Computed values

HSE06 run on In2Ga5P6Sb in R3m, +2.25% biaxial strain in the (0001) plane, other dimensions held finished: computed smallest valence-to-conduction band gap at the same k-point = 0.596 eV, E_strain = 12.10 meV per atom, average in-plane normal stress (+ tensile, − compressive) = 3.698 GPa
PET-OMat-S (machine-learned potential) run on orthorhombic Pd2Ag2Sn3 intermetallic in Amm2, No. 38 finished: E_form = -0.14 eV atom⁻¹
r2SCAN run on orthorhombic ordered Si0.75Ge0.25O2 in Immm, No. 71 finished: V/N = 8.2 Å³ per atom
PET-OMAD-S (machine-learned potential) run on MoPt5 in P-62m finished: V/N = 14.9 Å³ per atom
OFR2 run on rhombohedral Sc4IrAg2Zn intermetallic in R-3m, No. 166, at 8 GPa finished: DOS within ~0.2 eV of E_F = 0.645 states/eV per atom
optB88-vdW run on Mg4Pd3Zn in R-3m finished: E_form = -0.64 eV atom⁻¹
GFN1-xTB (tight binding) run on hexagonal diamond Si, applied [0001]–[1-100] shear of +0.75% finished: computed smallest valence-to-conduction band gap at the same k-point = 0.862 eV [experimental value: unstrained Si (Fd-3m): smallest direct gap 3.5 eV (approximate value)]
MACE-MPA-0 (machine-learned potential) run on antifluorite K2ReCl6 in Fm-3m, -1.5% uniaxial strain along [001] (remark: not the ground state) finished: E_strain = 0.239 meV per atom, tension-positive uniaxial stress = -0.170 GPa
mBJ run on trigonal Ba3As2S8 in P-3m1, No. 164, +1.5% biaxial strain parallel to (0001) finished: harmonic mean of the directional hole effective masses = 1.088 m0, median optical transition energy = 6.933 eV
HSE06 run on tetragonal zirconium tungsten germanide (Zr4WGe3) in I4/mcm, No. 140 finished: E_form = -0.75 eV atom⁻¹
LDA run on orthorhombic AlGeNO2 in Imma, No. 74 (remark: doubtful: it includes the strain energy of another functional's geometry) finished: E_form = -1.55 eV atom⁻¹
r2SCAN run on trigonal ordered Mg0.5Zn0.5O in P3m1, No. 156, +1.5% [11-20] uniaxial strain finished: average Poisson strain = -0.571 %